DFT results

formula & space group & functional & remark & net magnetic moment μ [μB per atom] \\
\hline
Ta8Ni33Te8 & P4mm & DFT-r2SCAN & - & 0.00 \\
rhombohedral IrYRb3O6 & R-3c & DFT-r2SCAN & - & 0.00 \\
rhombohedral magnesium hafnate (MgHfO3) & R3c & PBE0 & - & 0.00 \\
monoclinic Cu12Bi12EuSr11S36 & Pm & r2SCANh & the magnetic order is undecided & 0.10 \\
tetragonal SnLa2O & P4/nmm & DFT-r2SCAN & - & 0.00 \\
tetragonal CuTaHfGeSi2S & P4/nmm & DFT-r2SCAN & - & 0.00 \\
trigonal GaNi3Si5 & P3m1 & DFT-r2SCAN & - & 0.00 \\
orthorhombic BiMn2 & Cmcm & DFT-r2SCAN & - & 0.00 \\